Calculated properties

r²SCAN ΔSCF on r²SCAN+rVV10 geometries predicts that a Mo atom (bonded to 8 C, and to 4 Ru of the surface) of intact adsorbed Mo(C6H6)2 on bare Ru(0001) slab (at a coverage of 0.99/nm²) (remark: its lab check passed, but had no case like this; partly dissociated, with a bond stretched by over 18%; its calibration, in a metal, may not carry over; at best metastable, as a reacted form is lower; less sure for a transition metal in a compound) has a Mo 3d5/2 core-level binding energy relative to EF (calibrated against one experimental peak) of 227.96 eV.
PBEsol ΔSCF on r²SCAN+rVV10 geometries gives a Mo atom (in F5Mo; bonded to 5 F, and to O of the surface) of reacted MoF6 (split into F5MoO (with O from the slab, on In) and F (on In)) on clean bixbyite In2O3(111) surface (at a coverage of 0.56/nm²) (remark: its lab check passed, but had no case like this; its calibration, in a metal, may not carry over; other products may be lower; less sure, as electrons probably drifted into a level that the hole pulls down; functionals disagree widely; less sure for a transition metal in a compound) a binding energy Eb of the molybdenum 3d5/2 level with respect to the vacuum level of the surface without adsorbates (calibrated to one measured line) of 238.45 eV.
HSE06 ΔSCF on r²SCAN+rVV10 geometries gives a Mo atom (in Cl2MoO2; bonded to 2 O and 2 Cl, and to 2 F of the surface) of reacted MoO2Cl2 (turned into Cl2FMoO2 (with F from the slab, on F and Sn)) on fluorinated (110) face of rutile-phase SnO2 carrying 4.7 terminal and 4.7 bridging fluorine atoms per square nanometer (at a coverage of 0.78/nm²) (remark: its lab check passed, but had no case like this; its calibration, in a metal, may not carry over; other products may be lower; functionals disagree widely; less sure for a transition metal in a compound) a binding energy Eb of the molybdenum 3d5/2 level with respect to the vacuum level of the surface without adsorbates (calibrated to one measured line) of 240.21 eV.
RPBE ΔSCF on r²SCAN+rVV10 geometries gives a surface Mo atom (bonded to 10 Mo, and to Cl of the adsorbate; level with the adsorbate-free surface's top heavy atom; one of 7 alike) beside reacted NbCl5 (split into Cl2Nb (on Mo) and 3 × Cl (on Mo)) on bare Mo(110) slab (at a coverage of 0.89/nm²) (remark: its lab check passed, but had no case like this; other products may be lower) a Mo 3d5/2 core-level binding energy relative to EF (calibrated against one experimental peak) of 227.73 eV and a ΔBE(Mo 3d5/2) vs. the substrate peak of -0.17 eV.